* ordered Si<sub>0.5</sub>Ge<sub>1.5</sub>N<sub>2</sub>O (space group No. 1): r2SCAN enthalpy of formation -0.95 eV per atom
* Cu3In2ScO6 (space group C2/m): r²SCAN+rVV10 (remark: doubtful: it includes the strain energy of another functional's geometry) enthalpy of formation -1.76 eV per atom
* In<sub>2</sub>Al<sub>3</sub>GaP<sub>6</sub> (space group No. 1): r²SCAN+D3(BJ)-ATM (remark: doubtful: it includes the strain energy of another functional's geometry) enthalpy of formation -0.57 eV per atom
* Ti2CSi (space group Imm2): vdW-DF2 enthalpy of formation -0.28 eV per atom
* BaSrCu<sub>3</sub>O<sub>5</sub> (space group No. 38): PBEsol enthalpy of formation -1.49 eV per atom
* SrRuIrGa2 (space group I-4m2): PBEsol enthalpy of formation -0.36 eV per atom
* CrWF6 (space group R-3): PBEsol enthalpy of formation -2.24 eV per atom
* VGaO<sub>3</sub> (space group No. 148): MS-B86bl (remark: doubtful: it includes the strain energy of another functional's geometry) enthalpy of formation -1.99 eV per atom
* stannite-type copper zinc silicon sulfide: HSE06 (remark: doubtful: the cell isn't fully relaxed) enthalpy of formation -0.68 eV per atom
* BaAuGa<sub>2</sub>Al (space group No. 119): HSE06 enthalpy of formation -0.49 eV per atom
* Cs<sub>2</sub>Cd<sub>2</sub>SnTe<sub>4</sub> (space group No. 12): HSE06 enthalpy of formation -0.77 eV per atom
* CaAgCdSi2 (space group I-4m2): PBEsol enthalpy of formation -0.30 eV per atom
* Mg<sub>2</sub>ZrIn<sub>5</sub> (space group No. 21): r2SCAN enthalpy of formation -0.14 eV per atom
* CaNiPd (space group No. 74): PET-OMat-S (machine-learned potential) enthalpy of formation -0.45 eV per atom
* NbRhPtCu (space group No. 119): HSE06 enthalpy of formation -0.63 eV per atom
* BeHgS<sub>2</sub> (space group No. 122): TPSS enthalpy of formation -0.57 eV per atom
* Hf<sub>2</sub>CAs (space group No. 160): TPSS enthalpy of formation -1.04 eV per atom
* TiV2TaSi4 (space group Pmm2): r2SCAN enthalpy of formation -0.33 eV per atom
* In<sub>5</sub>As<sub>3</sub>S<sub>2</sub>O (space group No. 25): PBEsol enthalpy of formation -0.43 eV per atom
* Ag<sub>2</sub>In (space group No. 160): r²SCAN+D3(BJ)-ATM enthalpy of formation 0.03 eV per atom
* Mg<sub>5</sub>ZnTeS<sub>2</sub>Se<sub>3</sub> (space group No. 1): PET-OMat-S+D3(BJ) (machine-learned potential) enthalpy of formation -1.14 eV per atom
* Zn<sub>2</sub>AsN<sub>3</sub> (space group No. 36): vdW-DF3-opt1 enthalpy of formation -0.07 eV per atom
* Al<sub>4</sub>GeSb<sub>2</sub>Te (space group No. 121): MS0 enthalpy of formation -0.27 eV per atom
* NaLi<sub>2</sub>Se<sub>2</sub>S<sub>7</sub> (space group No. 44): r²SCAN+D3(BJ)-ATM enthalpy of formation -0.56 eV per atom